First-principles data

Compound; Symmetry; Functional; Real part of the dielectric constant at a wavelength of 633 nm; Imaginary part of the dielectric constant at a wavelength of 633 nm
PdSe; P4₂/mmc, No. 131; r²SCAN; 7.7; 22
Ag₃Pt₂Sc₄; P3̄m1, No. 164; r²SCAN; -8.5; 12
Ru₂TaV; P4/mmm, No. 123; r²SCAN; 7.7; 33
Al₂AuCrIr₂Ti₂; P4̄m2, No. 115; r²SCAN; 9.1; 21
NbW₁₄Zr; Cmmm, No. 65; r²SCAN; -2.3; 25
SSeTi; R3m, No. 160; r2SCAN+rVV10; -1.1; 10
La2IrPdCu; P4/nmm; r²SCAN; 5.1; 20
Ge₃PdY₄; Pmm2, No. 25; r²SCAN; 1.4; 16
AgCo₄Nb; F4̄3m, No. 216; r²SCAN; -3.2; 26
Mo₆S₈Sc; R3̄, No. 148; r²SCAN; 16; 15
Y5Ag2Sb; I4/mcm; r²SCAN; -4.3; 12
NaCl-type HgPo; -; r2SCAN+rVV10; -3.5; 43